{"formula": "Sr2GaTaO6", "sg": "C2/m", "xc": "r2SCAN+rVV10", "calculated direct gap Eg^dir [eV]": 4.61}
{"formula": "GeTe", "sg": "Pnma", "xc": "HSE06", "calculated direct gap Eg^dir [eV]": 0.81}
{"formula": "ordered BeSe₀.₆S₀.₄", "sg": "Cmc2₁", "xc": "HSE06", "calculated direct gap Eg^dir [eV]": 4.39, "theoretical density [g/cm3]": 3.61, "energy relative to competing phases [meV atom⁻¹]": 16}
{"formula": "CaCO₃", "sg": "P321", "xc": "HSE06", "calculated direct gap Eg^dir [eV]": 7.45, "theoretical density [g/cm3]": 2.67, "energy relative to competing phases [meV atom⁻¹]": 7, "experiment": "CaCO3 (calcite, R-3c): density 2.71 g/cm³ (at STP)"}